formula & space group & case & functional & remark & result & lab value \\
\hline
a free-standing (101) film of 3 cation layers cut from tetragonal (P42/nmc) HfO2 & - & indexed on a 3.6 × 3.6 × 5.2 Å cell, bare & r2SCAN on r2SCAN+rVV10 geometries & not checked against measurements; it may have no barrier to the lower form; only metastable & surface energy (mean of both faces) 1.30 J/m2; energy relative to the bulk monoclinic (P21/c) phase 754.5 meV per cation; magnitude of the difference between its faces' vacuum levels 0.00 eV & - \\
freestanding Hf0.5Zr0.5O2 membrane with (101) faces and 8 cation layers, derived from the polar oIII polymorph (Pca2_1) & - & polar axis c, Hf and Zr in alternate planes, at +1.5% biaxial strain, with 1 × (OH⁻ added on the positive face and H⁺ added on the negative face) per 38 Å² cell & r2SCAN on r2SCAN+rVV10 geometries & not checked against measurements & surface energy (mean of both faces, relative to the equally strained crystal and free H2O at 0 K) 1.27 J/m2; energy relative to the bulk monoclinic (P21/c) phase without strain and free H2O at 0 K 442.5 meV per cation; energy of the equally strained crystal that it was cut from relative to the bulk monoclinic (P21/c) phase without strain 66.1 meV per cation & - \\
Co & P6_3/mmc & (30-31) surface, unreconstructed, terrace ending in a close pair of planes, vicinal to (10-10), second lowest-energy edge termination in PBEsol, whose least coordinated atom is Co with 6 neighbours & LDA on rescaled PBEsol geometries & not checked against measurements & surface energy 3.31 J/m2 & Co (Fm-3m): mean surface energy 1.95 J/m² (solid-vapour, near melting point) \\
vacuum-separated ZrO2 (100) slab containing 6 cation planes and constructed from the antipolar orthorhombic structure (space group Pbca) & - & indexed on a 10.1 × 5.3 × 5.1 Å cell, at -3% biaxial strain, bare & HSE06 on r2SCAN+rVV10 geometries & not checked against measurements; it may have no barrier to the lower form; only metastable & surface energy (mean of both faces, relative to the equally strained crystal) 1.76 J/m2; energy relative to the bulk monoclinic (P21/c) phase without strain 590.1 meV per cation; magnitude of the difference between its faces' vacuum levels 0.04 eV & - \\
freestanding (100)-oriented cubic fluorite CeO2 (Fm-3m) film 6 cation layers thick & - & with 1 × (O replaced by 2 F) on each face per 29 Å² cell & LDA on r2SCAN+rVV10 geometries & not checked against measurements & surface energy (mean of both faces, relative to the crystal and free HF and H2O at 0 K) 0.35 J/m2; energy relative to the bulk cubic (fluorite, Fm-3m) phase and free HF and H2O at 0 K 107.6 meV per cation; energy change from the bare film (per O replaced by 2 F, taking up HF and giving off H2O, negative if favorable) -2.871 eV; magnitude of the difference between its faces' vacuum levels 0.01 eV & - \\